DFT results

At the DFT-LDA level, MoWS4 (No. 187) ((0001)-plane biaxial strain: +1.5%) shows an energy relative to the unstrained cell of 6.786 meV/atom and a mean in-plane stress, positive in tension of 4.411 GPa. According to r²SCAN, Si7Ge (No. 215) ((001)-plane biaxial strain: -1.2%) has an energy relative to the unstrained cell of 3.443 meV/atom and a mean in-plane stress, positive in tension of -2.244 GPa.